Computed values

Crystal, Space group, Case, Functional, Remark, Smallest-magnitude principal value of the ²⁹Si hyperfine tensor [MHz], Middle principal silicon-29 HFC value by magnitude [MHz], ²⁹Si principal hyperfine coupling constant of largest magnitude [MHz]
diamond cubic Si, Fd-3m, "nearest-neighbor Se_Si–Au_Si pair, charge +2, spin 1/2, about Cs symmetry, nucleus: Si with 3 Si at 2.32 to 2.38 Å and 1 Au at 2.43 Å, 4.04 Å from the atom with the most spin, mean of 2 alike", HSE06, the isotropic part lacks core polarization, -7.17, -8.69, -35.9